DFT results

crystal; symmetry; case; method; lattice thermal conductivity in its best direction at 300 K by the Boltzmann equation in PBEsol [W/(m K)]; mean lattice thermal conductivity with one isotope of each element at 300 K by the Boltzmann equation in PBEsol [W/(m K)]; share of the heat-carrying phonons' scattering that is by four-phonon collisions at 300 K by the Boltzmann equation in PBEsol [%]; free path beyond which half of the heat is carried at 300 K by the Boltzmann equation in PBEsol [nm]; lattice thermal conductivity along a at 300 K by the Boltzmann equation in PBEsol [W/(m K)]; lattice thermal conductivity along b at 300 K by the Boltzmann equation in PBEsol [W/(m K)]
Cd4BeTe5; I-4; temperature: 300; PBEsol; 4.08; 3.95; 17.9; 201.3; 4.08; 4.08
MgGa2Te2Se2; C2; temperature: 300; PBEsol; 4.00; 3.64; 9.0; 53.3; 3.55; 4.00
Li2PbGeS4; I-42m; temperature: 300; PBEsol; 1.01; 0.96; 25.2; 2.1; 1.01; 1.01
BeSnP2; I-42d; temperature: 300; PBEsol; 32.12; 35.63; 7.0; 434.3; 32.12; 32.12